DFT results

We ran DFT-r2SCAN on ordered Cd0.25Mg0.5Zn0.25S [P3m1] and found that its effective mass of electrons is 0.24 m_0.
When C3N4Ti5Zr2 [R3m] (+2.4% biaxial strain in (0001), no Poisson relaxation) is calculated with DFT-PBEsol, the electronic DOS in a window of about ±0.4 eV centered on the Fermi energy is 0.330 states/eV per atom, the E_strained − E_unstrained is 22.24 meV per atom and the average in-plane stress (tensile positive) is 13.89 GPa.
When Mo8Ta [I4/mmm] (+1% equibiaxial strain in (100)) is calculated with DFT-r2SCAN, the cell volume per atom is 16 Å^3/atom.
When iron(III) bromide (FeBr3) [R-3] (pressure: 0.5 GPa) is calculated with mBEEF, the computed band gap is 1.1 eV.
We ran PET-MAD-S 1.6 (machine-learned potential) on AsInSZn [R3m] and found that its E_f is -0.6 eV per atom.
We ran r²SCAN+D3(BJ) on C2H9N4O4As [Cc] (remark: without LO-TO splitting) and found that its highest-frequency Γ mode without LO–TO splitting is 3561 cm⁻¹.
When BaLa2MgO5 [Immm] is calculated with DFT-r2SCAN, the cell volume per atom is 16 Å^3/atom.
When Y2ScInN4 [Pmmm] is calculated with DFT-HSE06, the computed direct gap Eg,dir is 1.752 eV.
We ran HSE06+D3(BJ) on InAl3S4 [P63mc] and found that its computed direct gap Eg,dir is 3.132 eV and its 50th-percentile optical transition energy is 6.621 eV.
When Cs2SnBrCl3I2 [Amm2] is calculated with DFT-HSE06, the E_f is -1.4 eV per atom.
When C2ZnN2Se2 [P21/c] is calculated with r²SCAN+D3(BJ)-ATM, the E_f is 0.2 eV per atom.
When La2In2Ge2O [I4/mmm] (on the lattice of La2Y2Ge2O) is calculated with DFT-PBEsol, the electronic DOS in a window of about ±0.2 eV centered on the Fermi energy is 0.517 states/eV per atom, the modulus of rigidity (Hill average) is 33.30 GPa, the E_Hill is 83.90 GPa, the elastic stiffness constant C11 is 119.3 GPa, the elastic stiffness constant C12 is 48.75 GPa and the elastic stiffness constant C13 is 22.53 GPa.
We ran HLE17 on C4MnNS5 [C2/c] (at 1 GPa) and found that its computed band gap is 1.2 eV.
When Cs2GeSnSrTe4 [Cm] is calculated with ωB97X, the computed band gap is 5.0 eV.
We ran mBJ on Be4CdTe5 [I-4m2] (remark: doubtful) and found that its effective mass of electrons is 0.42 m_0.
We ran DFT (LDA) on full-Heusler Fe2SiTi and found that its cell volume per atom is 11 Å^3/atom.
We ran DFT (LDA) on L12 AlCo3 and found that its mL (most magnetic element) is 0.089 Bohr magnetons.
We ran DFT-PBEsol on SrSnSb2O8 [C2/m] and found that its effective mass of electrons is 0.32 m_0.
We ran DFT-r2SCAN on V2FeNi3 [P4/mmm] (remark: doubtful: it includes the strain energy of another functional's geometry) and found that its E_f is -0.1 eV per atom.
We ran r²SCAN+D3(BJ) on CO2 [Pnma] and found that its min. optical phonon freq. at Γ (imag. as negative) is 46.22 cm⁻¹.
When AgCd2GaO4 [C2] is calculated with DFT-r2SCAN, the E_onset (α = 10 μm⁻¹) is 2.377 eV, the reflectivity R(λ = 589 nm) is 13.39 %, the refractive index at 589 nm is 2.039, the extinction coefficient k at 589 nm is 0.425, the refractive index at 193 nm is 1.856 and the extinction coefficient k at 193 nm is 0.632.
When Mn2IrCo2PdGa2 [P-4m2] (+2.4% biaxial strain in the (001) plane, other dimensions held) is calculated with DFT-r2SCAN, the electronic DOS in a window of about ±0.2 eV centered on the Fermi energy is 0.394 states/eV per atom, the spin polarization P close to the Fermi level is -0.55 %, the largest single-site spin moment (m_max) is 3.661 Bohr magnetons and the average in-plane stress (tensile positive) is 7.924 GPa.
When Pb3Mg2S5 [C2/m] (on the lattice of Pb3Cd2S5) is calculated with DFT-HSE06, the mean NN distance is 2.690 Å and the average Mg-site bond length (6 nearest neighbors) is 2.784 Å.
We ran MACE-MPA-0 (machine-learned potential) on triuranium octoxide (U3O8) [P-31m] and found that its E_f is -3.1 eV per atom. In experiments on U3O8 (Amm2), the formation enthalpy is -854 kcal/mol, or -3.37 eV/atom (298 K).
When Al3In3PSb5 [Pmm2] is calculated with DFT-r2SCAN, the reflectivity R(λ = 589 nm) is 66.03 %, the refractive index at 589 nm is 3.538 and the extinction coefficient k at 193 nm is 2.346.
We ran SevenNet-0+D3(BJ) (machine-learned potential) on vanadyl arsenate (VAsO5) [P4/nmm] and found that its modulus of rigidity (Hill average) is 23.09 GPa, its E_Hill is 58.24 GPa, its elastic stiffness constant C11 is 188.8 GPa, its elastic stiffness constant C12 is 59.56 GPa, its elastic stiffness constant C13 is 15.86 GPa and its elastic stiffness constant C33 is 17.11 GPa.
We ran DFT-PBEsol on Ag3In2 [P-3m1] and found that its electronic DOS in a window of about ±0.2 eV centered on the Fermi energy is 0.262 states/eV per atom.
When CaCr2S4 [P2/m] (all spins aligned parallel) is calculated with DFT-PBEsol, the largest single-site spin moment (m_max) is 2.870 Bohr magnetons.
When thallium hexafluoroantimonate (TlSbF6) [R-3] is calculated with DFT-r2SCAN (remark: without LO-TO splitting), the highest-frequency Γ mode without LO–TO splitting is 644 cm⁻¹.
We ran DFT-HSE06 on IrLiSnZr [F-43m] and found that its E_f is -1.0 eV per atom.
We ran DFT-PBEsol on Sb4Te3 [R-3m] and found that its cell volume per atom is 31 Å^3/atom.
We ran WC on Li6AsBi [P-6m2] and found that its modulus of rigidity (Hill average) is 23.12 GPa, its E_Hill is 54.68 GPa, its elastic stiffness constant C11 is 70.06 GPa, its elastic stiffness constant C12 is 19.25 GPa and its elastic stiffness constant C13 is 0.92 GPa.